Calculations on a free-standing 0.9 nm thick (100) film of HfN in Fm-3m (4 atomic layers, 300 K, current along [001]) with PBEsol on rescaled r²SCAN geometries (remark: not checked against measurements) yield a G_ball/W (ΔEF = -0.2 eV) of 9.78 G₀/nm, a G_ball/W (ΔEF = -0.1 eV) of 10.8 G₀/nm, a G_ball/W (ΔEF = +0.1 eV) of 12.1 G₀/nm and a G_ball/W (ΔEF = +0.2 eV) of 12.9 G₀/nm.